DFT results

amorphous SiO2 with 4.1 OH per nm², tris(acetylacetonato)ruthenium adsorbed on a full inhibitor layer of bis(dimethylamino)dimethylsilane (bound by SiMe2(NMe2)2 + H* → SiC4H12N* + C2H7N; 2.1 per nm²), less one molecule per cell,, 1.45 nm² cell by transition-state theory on optB88-vdW//r²SCAN+rVV10 (remark: not checked against measurements; one patch of a glass that a learned potential made; the reference layer relaxed to a lower form; the slab has a lower form; with estimated vibrations) → Arrhenius activation energy of molecular desorption (250 °C) 1.59 eV, log10 of the rate constant of molecular desorption in s⁻¹ (150 °C) 0.3, log10 of the rate constant of molecular desorption in s⁻¹ (250 °C) 3.9, log10 of the rate constant of molecular desorption in s⁻¹ (350 °C) 6.4